Crystal; Space group; Case; Method; Remark; Result
ferroelectric orthorhombic hafnium oxide; -; neutral vacant hafnium site, 24 atoms per supercell; DFT (PBE); doubtful: the moment doesn't fit the electron count, so bands are partly filled on this k-mesh; "net spin moment of the cell 3.002 μB; largest spin moment on one atom 0.517 μB"
BaCaNb2O6; P4mm; -; DFT (r2SCAN); -; density of states within about 0.4 eV of the Fermi level 0.257 states/eV per atom
PtCu3; Pm-3m; (111) surface, 6.5 Å film; DFT (PBE); -; surface energy 1.41 J/m²
CdZnSe2; Pmc21; (010) surface, 21.6 Å film; DFT (r2SCAN); -; "mean distance to the nearest neighbour 2.501 Å; distance between the film's outermost nuclei 19.66 Å; shortest distance between two atoms 2.456 Å"
Sb2SeSTe; Pm; -; PET-OMat-S+D3(BJ) (machine-learned potential); -; "shear modulus (Hill average) 18.37 GPa; Young's modulus (Hill average) 47.06 GPa; highest zone-centre vibration of the computed cell 228.5 cm⁻¹; energy of mixing from Sb2Se2Te and Sb2S2Te in the R3m structure 5.351 meV/atom; Poisson's ratio (Hill average) 0.281"
Bi3SbTe6; -; neutral bismuth antisite on the tellurium site (site 2 of 6) in a sheet, 20 atoms per supercell; DFT (PBE); doubtful: the moment doesn't fit the electron count, so bands are partly filled on this k-mesh; "net spin moment of the cell 0.546 μB; largest spin moment on one atom 0.066 μB"
ordered Sn0.5Ge0.25Si0.25; Pmm2; -; PBE+D3; -; density of states within about 0.4 eV of the Fermi level 0.104 states/eV per atom
HfZr2N3; P-3m1; neutral vacant nitrogen site (next to 3 Hf and 3 Zr), 24 atoms per supercell; DFT (PBEsol); -; density of states within about 0.4 eV of the Fermi level 0.344 states/eV per atom